Simulation summary

formula	case	functional	remark	result
reaction Ir(MeCp)(cod)* → Ir(cyclo[C(CH2)CHCHCHCH])(cod)* + H* on Ir(111) precovered with 3.7 NH per nm²	1.61 nm² cell, cod: 1,5-cyclooctadiene	rev-vdW-DF2	this method missed its lab check on clean surfaces' barriers; the layer has a lower arrangement that the search missed; the search may have missed a lower arrangement of the layer; it binds differently on the clean surface	transition-state energy relative to that on the clean surface, both referenced to the gas phase 0.82 eV
Si* + MoBr4* → SiBr* + MoBr3* on Si-terminated Mo5Si3(110)	-	rev-vdW-DF2	this method puts whole depositions too far uphill	surface reaction energy ΔE, each adsorbate in its own cell -1.95 eV